HSE03 run on orthorhombic BaZrF₆ (Cmme), (110)-oriented surface, thickness t = 9.5 Å finished: E_vac − E_VBM = 9.7 eV
HISS run on Pb3Sn2SeTe4 (I4/mmm), (100) surface, 8.9 Å film finished: E_vac − E_VBM = 4.9 eV
HSE06 run on tetragonal CuZn₂GaTe₄ (I4̄2m), substitutional Br on the Te site (Br(Te)), on 1 of 16 sublattice sites finished: energy of substitution = 0.9 eV
HISS run on YCu4P2 (P42/mnm), neutral Cu-on-Y antisite, 28-atom cell finished: DOS near EF (about ±0.4 eV) = 0.154 states/eV per atom
HSE12s run on AuCu2Zn (I4/mmm) finished: DOS near EF (about ±0.4 eV) = 0.234 states/eV per atom
HSE06 run on cubic GdPd₄In (F4̄3m) finished: net magnetic moment μ = 1.2 μB per atom
vdW-DF2 run on tetragonal Cd₃SnTe₄ (I4̄2m), neutral vacancy on the Cd sublattice (V(Cd)) (site 2 of 2), pure-element reservoirs, 32-atom supercell (remark: doubtful) finished: formation energy E_f = 1.0 eV
HISS run on Co₃PtNi₂, film with its surfaces parallel to the (100) planes, thickness ≈ 11 Å, indices referred to the ordered cell, Fe substituted for the outermost Ni finished: calculated energy band gap = 0.0 eV
SOGGA run on L11 PtCu finished: DOS near EF (about ±0.4 eV) = 0.538 states/eV per atom
PBEsol run on triclinic Cu₂C₃S₃ (P1̄), substitutional Ag on the Cu site (Ag(Cu)) (site 3 of 3), on 1 of 8 sublattice sites (remark: doubtful: the average over energy may be far from the value at the Fermi level itself, and can even change the other way) finished: DOS near EF (about ±0.4 eV) = 0.209 states/eV per atom
PBEsol run on trigonal ScPd₂In₂ (P3̄m1), (0001)-oriented surface, thickness t = 5.5 Å finished: surface energy per unit area = 1.1 J m-2
r2SCAN run on orthorhombic Nb₂WGe₆ (C222) finished: DOS near EF (about ±0.4 eV) = 0.321 states/eV per atom, VRH shear modulus G = 121.8 GPa, Young's modulus (Voigt–Reuss–Hill average) = 293.2 GPa, ν (Hill average) = 0.204, vL (polycrystal) = 5.897 km/s, isotropic aggregate VS = 3.597 km/s